DFT results

With rev-vdW-DF2, we obtain for YGe2SbTe5 in P3m1 (+2.4% uniaxial strain along [0001], other dimensions held) a mean distance to the nearest neighbour of 2.992 Å, a shortest distance from Te to its first shell of neighbours of 2.945 Å and a longest distance from Te to its first shell of neighbours of 3.284 Å.
Calculations on orthorhombic Co$_3$PdSi$_8$ in Cmmm (on the lattice of Co3NiSi8) with DFT-PBEsol yield a mean distance to the nearest neighbour of 2.264 Å and a mean distance from the Pd site to its 8 nearest neighbours of 2.405 Å.
Calculations on orthorhombic Na$_9$Sn$_4$ in Cmcm (+3% shear strain between [010] and [001]) with DFT-PBE yield a mean distance to the nearest neighbour of 3.154 Å, a shortest distance from Sn to its first shell of neighbours of 2.847 Å and a longest distance from Sn to its first shell of neighbours of 3.409 Å.
Calculations on hexagonal CrPI in P$\bar{6}$m2 (on the lattice of MoPI) with rev-vdW-DF2 yield a mean distance to the nearest neighbour of 2.508 Å and a mean distance from the Cr site to its 6 nearest neighbours of 2.508 Å.